DFT results

Q: What does hybrid DFT (HSE06) give for a vacant N site next to B incorporated on the Al sublattice (Va_N–B_Al) in wurtzite AlN (charge 0, spin 1/2, about Cs symmetry, nucleus: Al with 3 N at 1.89 to 1.90 Å, 3.36 Å from the atom with the most spin) (remark: the isotropic part lacks core polarization)?
A: The smallest-magnitude principal value of the ²⁷Al hyperfine tensor is 30.1 MHz, the ²⁷Al principal hyperfine constant Aii (middle in magnitude) is 30.7 MHz and the largest-magnitude principal value of the ²⁷Al hyperfine tensor is 44.1 MHz.

Task: estimate the hybrid DFT (HSE06) result for Hf incorporated on the Al sublattice next to Hf incorporated on the Al sublattice (Hf_Al–Hf_Al) in alpha-Al2O3 in R-3c (charge +1, spin 1/2, about D3 symmetry, nucleus: Al with 6 O at 1.84 to 1.97 Å, 3.27 Å from the atom with the most spin, mean of 6 alike) (remark: the isotropic part lacks core polarization).
Answer: smallest-magnitude principal value of the ²⁷Al hyperfine tensor 0.29 MHz, ²⁷Al principal hyperfine constant Aii (middle in magnitude) 0.45 MHz and largest-magnitude principal value of the ²⁷Al hyperfine tensor 1.26 MHz